Computed values

Br₃Er (R3̄) | optB86b-vdW (remark: 4f moments left out) | magnetization M: 0.00 Bohr magnetons per atom